HSE predicts that the Sn-F pair (Sn_Si–F_i) in diamond cubic elemental silicon (charge 0, spin 1/2, about Cs symmetry, nucleus: Si with 4 Si at 2.33 to 2.36 Å, 5.42 Å from the atom with the most spin, mean of 2 alike) (remark: this charge is never the stable one; probably depends on the cell's size; the isotropic part lacks core polarization) has a smallest-magnitude principal value of the ²⁹Si hyperfine tensor of -36.7 MHz, an intermediate-magnitude principal value of the ²⁹Si hyperfine tensor of -37.0 MHz and a silicon-29 hyperfine interaction along the principal axis of strongest coupling of -42.1 MHz. r²SCAN+rVV10 predicts that antipolar orthorhombic (Pbca) Hf0.5Zr0.5O2 with Al on 6.25% of the cation sites, Ga on 6.25% of the cation sites and compensating vacancies on 3.12% of the O sites (stress-free, one quasi-random Hf14Zr14Al2Ga2O62 cell) (remark: not checked against measurements; the polar phase is strongly distorted) has an energy referenced to the polar Pca21 structure of 14.5 meV per formula unit. r²SCAN+rVV10//rev-vdW-DF2 gives H2 adsorbed on Ni/Si-terminated NiSi(111) precovered with 5.2 H per nm² (1.16 nm² cell) (remark: the same calculation in rev-vdW-DF2 missed its lab check on clean surfaces; the search may have missed a lower arrangement of the layer) an adsorption energy ΔE_ads (exothermic negative) of -0.19 eV. r²SCAN gives Cu migration by the vacancy mechanism in NbC (Fm-3m) (on C's site, paired with a vacancy of C) (remark: not checked against measurements; activation energies built on it missed their lab check) an Em (3D) of 2.63 eV and a maximum saddle-point energy of the dopant-moving jumps, with the lowest dopant–vacancy pair as zero of 2.25 eV.